Calculated properties

Task: estimate the r2SCAN+rVV10 result for Sc₂NiSi₂ (scandium nickel silicide) [C2/m, #12].
Answer: surface energy of the lowest termination of the easiest face 1.48 J/m² and work function of the lowest termination of the easiest face 3.26 eV

Task: estimate the r2SCAN+rVV10 result for Hf2GaSb3 [P-4m2].
Answer: surface energy of the lowest termination of the easiest face 0.98 J/m² and work function of the lowest termination of the easiest face 4.67 eV